DFT results

HSE06 hybrid DFT run on CrMo2Te6 (space group C2/m) finished: calculated electronic band gap = 0.00 eV
HSE06 hybrid DFT run on Ca1 Mn5 O24 Sr7 Ti3 (space group Cm) finished: calculated electronic band gap = 1.80 eV
HSE06 hybrid DFT run on Sr2La6Cu3TiO16 (space group Cmmm) finished: calculated electronic band gap = 3.35 eV
r2SCAN+U run on Hg1 Mn1 O8 Se2 (space group C2/m) finished: calculated electronic band gap = 1.26 eV
r2SCAN+rVV10 run on YNpCl6 (space group C2) finished: calculated electronic band gap = 1.84 eV
r2SCAN meta-GGA run on Co2 Sc3 Zn1 (space group P4/mmm) finished: calculated electronic band gap = 0.00 eV
HSE06 hybrid DFT run on RbCa(CO3)2 (space group C2/c) finished: calculated electronic band gap = 0.00 eV
HSE06 hybrid DFT run on Sr2SnO2Se2 (space group C2/m) finished: calculated electronic band gap = 2.73 eV
HSE06 hybrid DFT run on Co1 O12 Re2 Sr4 (space group R-3m) finished: calculated electronic band gap = 2.09 eV
HSE06 hybrid DFT run on Ca3CdS4 (space group P4/mmm) finished: calculated electronic band gap = 2.55 eV
HSE06 hybrid DFT run on C2H12FeN10O6 (space group P-1) finished: calculated electronic band gap = 0.00 eV
HSE06 hybrid DFT run on TlCd2SbO6 (space group R3) finished: calculated electronic band gap = 1.48 eV
HSE06 hybrid DFT run on Ag1 Bi1 Ca1 (space group P6_3/mmc) finished: calculated electronic band gap = 0.00 eV
HSE06 hybrid DFT run on Bi2 La1 Rh1 (space group P4/nmm) finished: calculated electronic band gap = 0.00 eV
HSE06 hybrid DFT run on As1 Ba3 Na3 P2 (space group P-62m) finished: calculated electronic band gap = 1.54 eV
r2SCAN meta-GGA run on In1 Ni14 V1 (space group P4/mmm) finished: calculated electronic band gap = 0.00 eV